Computed values

Crystal, System, Method, Smallest Bi-Mo spacing around the Bi solute [Å], Bader charge of solute Bi [e], Voronoi atomic volume of segregated Bi [Å3]
Bi at the Σ5 (210)[001] symmetric tilt grain boundary in bcc Mo, "most stable site, one solute atom per 0.89 nm²", r2SCAN, 2.90, -0.36, 19.8